First-principles data

NaP4N7 in C2/c
functional: r2SCAN shifted to the HSE06 gap
direct optical absorption onset E_onset at 1 μm⁻¹: 6.16 eV
calculated absorption onset energy minus bandgap: 0.42 eV
direct optical absorption onset E_onset at 10 μm⁻¹: 6.37 eV
direct absorption coefficient at 589 nm: 0.00 per μm
photovoltaic efficiency limit of a 0.5 μm film from direct optical transitions: 0.0 %

YCuGa2 in R-3m
functional: DFT (r2SCAN)
ρ × λ (worst axis): 17.0 ×10⁻¹⁶ Ω m²

Bi4Ca12N3Se in #229
functional: r2SCAN+rVV10
unscreened plasma energy of the conduction electrons: 2.15 eV
lowest volume plasmon energy Ep: 0.83 eV
optical transparency window width ΔE above the plasmon: 0.00 eV
opaque-surface solar absorptance α_sol: 71 %
VLT (10 nm film): 52 %
average interband ε₂ between 800 and 2500 nm: 2.3

Ba2PdAuSb2 in P-6m2
functional: r2SCAN+rVV10
bulk modulus: 56 GPa

Ca3Ni4B4N3 in I4/mmm
functional: DFT (r2SCAN)
interband ε2 at 0.5 eV: 10
interband ε2 at 0.75 eV: 25
interband ε2 at 1 eV: 11
interband ε2 at 1.25 eV: 12
interband ε2 at 1.5 eV: 13
interband ε2 at 2 eV: 12

Cu2SiP2 in #122
functional: DFT (r2SCAN)
bulk modulus: 112 GPa

Mg2GeTe4 in #62
functional: r2SCAN+rVV10
electron occupation of the 4s subshell per germanium atom: 1.4
occupied Ge 4s band center relative to the valence band maximum: -9.25 eV
electron occupation of the 4p subshell per germanium atom: 2.4
electron occupation of the 5s subshell per tellurium atom: 1.8
occupied Te 5s band center relative to the valence band maximum: -10.62 eV
electron occupation of the 5p subshell per tellurium atom: 4.8

Al2BeS4 in #121
functional: DFT (r2SCAN)
electron occupation of the 3p subshell per aluminum atom: 1.6
electron occupation of the 3p subshell per sulfur atom: 4.7
occupied S 3p band center relative to the valence band maximum: -2.20 eV